Simulation summary

Pt2Pd3Cu [P4/mmm]; EAM (force field); elastic constant C44: 84.58 GPa; Poisson's ratio (Hill average): 0.364; longitudinal speed of sound in a polycrystal: 4.323 km/s; transverse speed of sound in a polycrystal: 2.000 km/s; elastic Debye temperature: 276.4 K
Ti4FeCu3 [P4/mmm]; SevenNet-0 (machine-learned potential) (remark: doubtful: it relaxed to a cell whose proportions differ from the given one's by over 8%); elastic constant C44: 30.24 GPa; Poisson's ratio (Hill average): 0.408; longitudinal speed of sound in a polycrystal: 4.728 km/s; transverse speed of sound in a polycrystal: 1.859 km/s; elastic Debye temperature: 258.9 K
FeRu3 [#139]; SevenNet-l3i5 (machine-learned potential) (remark: not the ground state); elastic constant C44: 130.2 GPa; Poisson's ratio (Hill average): 0.365; longitudinal speed of sound in a polycrystal: 5.822 km/s; transverse speed of sound in a polycrystal: 2.685 km/s; elastic Debye temperature: 381.2 K
CoPt2Pd [#123]; EAM (force field); elastic constant C44: 86.88 GPa; Poisson's ratio (Hill average): 0.382; longitudinal speed of sound in a polycrystal: 4.498 km/s; transverse speed of sound in a polycrystal: 1.965 km/s; elastic Debye temperature: 275.4 K
Mg2PdGaO6 [R3]; SevenNet-l3i5 (machine-learned potential); elastic constant C44: 48.39 GPa; Poisson's ratio (Hill average): 0.358; longitudinal speed of sound in a polycrystal: 6.719 km/s; transverse speed of sound in a polycrystal: 3.156 km/s; elastic Debye temperature: 482.1 K
Pb3CdS4 [#166]; PET-OMAD-S (machine-learned potential); elastic constant C44: 34.56 GPa; Poisson's ratio (Hill average): 0.325; longitudinal speed of sound in a polycrystal: 3.497 km/s; transverse speed of sound in a polycrystal: 1.779 km/s; elastic Debye temperature: 205.5 K
CoRu8 [#139]; GFN1-xTB (tight binding); elastic constant C44: 184.2 GPa; Poisson's ratio (Hill average): 0.237; longitudinal speed of sound in a polycrystal: 5.837 km/s; transverse speed of sound in a polycrystal: 3.426 km/s; elastic Debye temperature: 473.9 K
Ga2B2N3P [#160]; PET-OMAD-S (machine-learned potential); elastic constant C44: 94.95 GPa; Poisson's ratio (Hill average): 0.335; Vickers hardness (empirical estimate): 10.92 GPa; longitudinal speed of sound in a polycrystal: 7.775 km/s; transverse speed of sound in a polycrystal: 3.875 km/s; elastic Debye temperature: 599.0 K
Al4Te2SeS [#160]; PET-OMAD-S+D3(BJ) (machine-learned potential); elastic constant C44: 13.57 GPa; Poisson's ratio (Hill average): 0.267
Sr6CSCl6 [#123]; DFT (r2SCAN); elastic constant C44: 15.10 GPa; Poisson's ratio (Hill average): 0.248; longitudinal speed of sound in a polycrystal: 4.617 km/s; transverse speed of sound in a polycrystal: 2.674 km/s; elastic Debye temperature: 286.5 K
MgHg3SSe3 [#156]; PET-OMat-S (machine-learned potential); elastic constant C44: 13.13 GPa; Poisson's ratio (Hill average): 0.347; longitudinal speed of sound in a polycrystal: 3.144 km/s; transverse speed of sound in a polycrystal: 1.520 km/s; elastic Debye temperature: 165.8 K
CuAl2PS2 [#119]; PET-MAD-S 1.6+D3(BJ) (machine-learned potential); elastic constant C44: 48.97 GPa; Poisson's ratio (Hill average): 0.307; longitudinal speed of sound in a polycrystal: 6.547 km/s; transverse speed of sound in a polycrystal: 3.457 km/s; elastic Debye temperature: 432.9 K
Sr2SI2 [#166]; SevenNet-0+D3(BJ) (machine-learned potential); elastic constant C44: 5.06 GPa; Poisson's ratio (Hill average): 0.309
BaLaPt [#129]; SOGGA; elastic constant C44: 3.38 GPa; Poisson's ratio (Hill average): 0.396
RhCo3Ni2Cu6 [#139]; MACE-MPA-0 (machine-learned potential); elastic constant C44: 104.4 GPa; Poisson's ratio (Hill average): 0.320; longitudinal speed of sound in a polycrystal: 5.227 km/s; transverse speed of sound in a polycrystal: 2.687 km/s; elastic Debye temperature: 392.9 K
Ti3VWN5 [#160]; MACE-MPA-0 (machine-learned potential); elastic constant C44: 156.4 GPa; Poisson's ratio (Hill average): 0.324; longitudinal speed of sound in a polycrystal: 7.077 km/s; transverse speed of sound in a polycrystal: 3.611 km/s; elastic Debye temperature: 569.3 K
Fe7Co9 [#139]; EAM (force field); elastic constant C44: 94.49 GPa; Poisson's ratio (Hill average): 0.369
TaCo4Si5 [#123], on the lattice of TaCo4Al5; PET-OMat-S (machine-learned potential); elastic constant C44: 33.18 GPa; Poisson's ratio (Hill average): 0.418; longitudinal speed of sound in a polycrystal: 4.837 km/s; transverse speed of sound in a polycrystal: 1.812 km/s; elastic Debye temperature: 263.1 K
Ti2Al3Co3 [#166], on the lattice of Ti2Al3Pt3; PET-OMat-S (machine-learned potential); elastic constant C44: 40.38 GPa; Poisson's ratio (Hill average): 0.218; longitudinal speed of sound in a polycrystal: 4.967 km/s; transverse speed of sound in a polycrystal: 2.981 km/s; elastic Debye temperature: 394.0 K
Ti3VMoN5 [#160]; MACE-MPA-0 (machine-learned potential); elastic constant C44: 160.2 GPa; Poisson's ratio (Hill average): 0.294; longitudinal speed of sound in a polycrystal: 8.166 km/s; transverse speed of sound in a polycrystal: 4.410 km/s; elastic Debye temperature: 692.1 K
Ba4Mg3Zn [P4/mmm]; PET-MAD-S 1.6 (machine-learned potential); elastic constant C44: 16.35 GPa; Poisson's ratio (Hill average): 0.230; longitudinal speed of sound in a polycrystal: 3.044 km/s; transverse speed of sound in a polycrystal: 1.803 km/s; elastic Debye temperature: 174.5 K
NiAuSn6 [R-3]; SevenNet-0 (machine-learned potential); elastic constant C44: 6.77 GPa; Poisson's ratio (Hill average): 0.448; longitudinal speed of sound in a polycrystal: 2.852 km/s; transverse speed of sound in a polycrystal: 0.878 km/s; elastic Debye temperature: 102.1 K
RbUF6 [#148]; DFT-PBEsol; elastic constant C44: 4.08 GPa; largest spin moment on one atom: 1.068 μB; Poisson's ratio (Hill average): 0.255; longitudinal speed of sound in a polycrystal: 2.103 km/s; transverse speed of sound in a polycrystal: 1.207 km/s; elastic Debye temperature: 153.6 K
Os4Al [#87]; PET-OMat-S (machine-learned potential); elastic constant C44: 89.36 GPa; Poisson's ratio (Hill average): 0.354; longitudinal speed of sound in a polycrystal: 4.733 km/s; transverse speed of sound in a polycrystal: 2.252 km/s; elastic Debye temperature: 310.2 K